DFT results

rock-salt ScAs (space group Fm-3m), r2SCAN structure by PBEsol + Boltzmann transport with a constant mean free path (remark: the same calculation in r2SCAN missed its lab check; the mean Hall coefficient's sign depends on the scattering that is assumed) → 295 K ordinary Hall coeff. (low field, − for electrons, + for holes) -4.59 ×10⁻¹⁰ m³/C
Pd3Pb2Se2 (space group R-3m), r2SCAN structure by r2SCAN+SOC + Boltzmann transport with a constant relaxation time (remark: the same calculation in r2SCAN missed its lab check on Hall coefficients for a constant mean free path; the mean Hall coefficient's sign depends on the scattering that is assumed) → ordinary RH at 295 K (H ∥ a, low-field limit, negative if electron-like) -20.3 ×10⁻¹⁰ m³/C, ordinary part of the weak-field Hall coefficient at 295 K for H//c (RH < 0 if electron-like) 6.76 ×10⁻¹⁰ m³/C, 295 K ordinary Hall coeff. (low field, avg. over directions, − for electrons, + for holes) -11.3 ×10⁻¹⁰ m³/C
Hf2Pd (space group I4/mmm) by RPBE + Boltzmann transport with electron-phonon scattering (remark: the same calculation in r2SCAN missed its lab check on Hall coefficients for a constant mean free path) → ordinary RH at 295 K (H ∥ a, low-field limit, negative if electron-like) 3.04 ×10⁻¹⁰ m³/C, ordinary part of the weak-field Hall coefficient at 295 K for H//c (RH < 0 if electron-like) -3.42 ×10⁻¹⁰ m³/C, 295 K ordinary Hall coeff. (low field, avg. over directions, − for electrons, + for holes) 0.885 ×10⁻¹⁰ m³/C, μ_Hall (295 K, e-ph scattering only, from direction-averaged quantities) 4.7 cm² V⁻¹ s⁻¹
CaCu5-type Cu₅Sr, after r2SCAN structural relaxation by LAK + Boltzmann transport with a constant mean free path (remark: the same calculation in r2SCAN missed its lab check; a component's sign depends on the scattering that is assumed) → ordinary RH at 295 K (H ∥ a, low-field limit, negative if electron-like) -0.336 ×10⁻¹⁰ m³/C, ordinary part of the weak-field Hall coefficient at 295 K for H//c (RH < 0 if electron-like) -2.83 ×10⁻¹⁰ m³/C, 295 K ordinary Hall coeff. (low field, avg. over directions, − for electrons, + for holes) -1.17 ×10⁻¹⁰ m³/C
Be₂Ta (space group Fd3̄m, cubic), after r2SCAN structural relaxation by PBEsol + Boltzmann transport with a constant relaxation time (remark: the same calculation in r2SCAN missed its lab check on Hall coefficients for a constant mean free path; the mean Hall coefficient's sign depends on the scattering that is assumed) → 295 K ordinary Hall coeff. (low field, − for electrons, + for holes) -1.46 ×10⁻¹⁰ m³/C
Pt₂ScSi (space group Cmcm, orthorhombic), r²SCAN geometry, a < c < b setting by r2SCAN + Boltzmann transport with a constant relaxation time (remark: this method missed its lab check on Hall coefficients for a constant mean free path; a component's sign depends on the scattering that is assumed; so anisotropic that a polycrystal's value can lie far from the mean) → ordinary RH at 295 K (H ∥ a, low-field limit, negative if electron-like) -2.93 ×10⁻¹⁰ m³/C, ordinary RH at 295 K (H ∥ b, low-field limit, negative if electron-like) 2.27 ×10⁻¹⁰ m³/C, ordinary part of the weak-field Hall coefficient at 295 K for H//c (RH < 0 if electron-like) 2.40 ×10⁻¹⁰ m³/C, 295 K ordinary Hall coeff. (low field, avg. over directions, − for electrons, + for holes) 0.579 ×10⁻¹⁰ m³/C
CaGaN (space group P4/nmm), r2SCAN structure by r2SCAN+SOC + Boltzmann transport with a constant mean free path (remark: the same calculation in r2SCAN missed its lab check; so anisotropic that a polycrystal's value can lie far from the mean) → ordinary RH at 295 K (H ∥ a, low-field limit, negative if electron-like) -8.67 ×10⁻¹⁰ m³/C, ordinary part of the weak-field Hall coefficient at 295 K for H//c (RH < 0 if electron-like) -1.38 ×10⁻¹⁰ m³/C, 295 K ordinary Hall coeff. (low field, avg. over directions, − for electrons, + for holes) -6.24 ×10⁻¹⁰ m³/C
LaAl2Ge2 (space group P-3m1), r2SCAN structure by r2SCAN+SOC + Boltzmann transport with a constant relaxation time (remark: the same calculation in r2SCAN missed its lab check on Hall coefficients for a constant mean free path; so anisotropic that a polycrystal's value can lie far from the mean) → ordinary RH at 295 K (H ∥ a, low-field limit, negative if electron-like) -2.33 ×10⁻¹⁰ m³/C, ordinary part of the weak-field Hall coefficient at 295 K for H//c (RH < 0 if electron-like) -1.68 ×10⁻¹⁰ m³/C, 295 K ordinary Hall coeff. (low field, avg. over directions, − for electrons, + for holes) -2.11 ×10⁻¹⁰ m³/C
CaRh2B2 (space group Fddd), r2SCAN structure, axes a < b < c by r2SCAN+SOC + Boltzmann transport with a constant mean free path (remark: the same calculation in r2SCAN missed its lab check) → ordinary RH at 295 K (H ∥ a, low-field limit, negative if electron-like) 22.4 ×10⁻¹⁰ m³/C, ordinary RH at 295 K (H ∥ b, low-field limit, negative if electron-like) 6.18 ×10⁻¹⁰ m³/C, ordinary part of the weak-field Hall coefficient at 295 K for H//c (RH < 0 if electron-like) -5.23 ×10⁻¹⁰ m³/C, 295 K ordinary Hall coeff. (low field, avg. over directions, − for electrons, + for holes) 7.78 ×10⁻¹⁰ m³/C
HfNi₂Sb (space group P6₃/mmc, hexagonal), after r2SCAN structural relaxation by PBEsol + Boltzmann transport with a constant relaxation time (remark: the same calculation in r2SCAN missed its lab check on Hall coefficients for a constant mean free path; so anisotropic that a polycrystal's value can lie far from the mean) → ordinary RH at 295 K (H ∥ a, low-field limit, negative if electron-like) 3.81 ×10⁻¹⁰ m³/C, ordinary part of the weak-field Hall coefficient at 295 K for H//c (RH < 0 if electron-like) 8.26 ×10⁻¹⁰ m³/C, 295 K ordinary Hall coeff. (low field, avg. over directions, − for electrons, + for holes) 5.29 ×10⁻¹⁰ m³/C
Al₂Nb₃N (space group P4₁32, cubic), after r2SCAN structural relaxation by LAK + Boltzmann transport with a constant relaxation time (remark: the same calculation in r2SCAN missed its lab check on Hall coefficients for a constant mean free path) → 295 K ordinary Hall coeff. (low field, − for electrons, + for holes) 5.07 ×10⁻¹⁰ m³/C
Pd₅Ca (space group P6/mmm, hexagonal), after r2SCAN structural relaxation by r2SCAN+SOC + Boltzmann transport with a constant relaxation time (remark: the same calculation in r2SCAN missed its lab check on Hall coefficients for a constant mean free path; the mean Hall coefficient's sign depends on the scattering that is assumed) → ordinary RH at 295 K (H ∥ a, low-field limit, negative if electron-like) -1.19 ×10⁻¹⁰ m³/C, ordinary part of the weak-field Hall coefficient at 295 K for H//c (RH < 0 if electron-like) 0.151 ×10⁻¹⁰ m³/C, 295 K ordinary Hall coeff. (low field, avg. over directions, − for electrons, + for holes) -0.745 ×10⁻¹⁰ m³/C